Computed values

When CaV(PO4)2 in C2/m is calculated with r²SCAN+U, the net moment is 0.00 μB/atom.
When tetragonal Ti2MnGa2 in #127 is calculated with r²SCAN, the volume is 15.8 Å³/atom.
We ran r²SCAN+rVV10 on RbICl4 in I4/mcm and found that its electrons per atom (filled shells, Rb 4p) is 6.0, its band centre from the valence band top (filled shells, Rb 4p) is -8.66 eV, its electrons per atom (filled shells, I 5p) is 3.9, its electrons per atom (filled shells, Cl 3p) is 5.5 and its band centre from the valence band top (filled shells, Cl 3p) is -1.59 eV.
We ran r²SCAN on tetragonal Li2EuSiO4 in #121 and found that its magnetisation is 0.92 T.
When Ni5Ir4Si4 in I4/m is calculated with r²SCAN, the unscreened plasma energy of free electrons is 3.76 eV, the least unscreened plasma energy over polarisations is 3.68 eV, the lowest plasmon is 23.30 eV, the plasmonic quality −ε1/ε2 at 633 nm is 0.18, the sunlight absorbed by an opaque piece is 40 % and the daylight through a 10 nm film is 24 %.
We ran r²SCAN on La2Pd2Ag3 in C2/m and found that its permittivity at 633 nm (ε1) is -1.4 and its permittivity at 633 nm (ε2) is 13.
When monoclinic LaFe3Al9 in #12 is calculated with r²SCAN, the log moment slope with log volume is 1.48 and the hydrostatic bulk modulus is 105 GPa.
When triclinic VRe2Se4 in #1 is calculated with r²SCAN, the mean Bader charge (V) is 1.25 e, the mean Bader charge (Re) is 0.57 e and the mean Bader charge (Se) is -0.60 e.
We ran r²SCAN on monoclinic Zr8O3N2 in #12 and found that its elastic constant (C46) is -6.5 GPa.
We ran r²SCAN on hexagonal YPd6Ge4 in #187 and found that its nearest neighbours (Pd–Ge) is 2.46 Å and its nearest neighbours (Y–Ge) is 3.08 Å.
We ran r²SCAN on ThCr2Si2-type ScCo2Si2 and found that its reflectance (450 nm) is 42 %, its reflectance (550 nm) is 42 %, its reflectance (633 nm) is 52 % and its reflectance (650 nm) is 53 %.
We ran r²SCAN shifted to the HSE06 gap on monoclinic YScNi2Sb2 in #6 and found that its refractive index at 589 nm (nearly perpendicular to the ab plane) is 4.35, its refractive index at 589 nm (along b) is 4.33 and its refractive index at 589 nm (at 4° from a) is 4.37.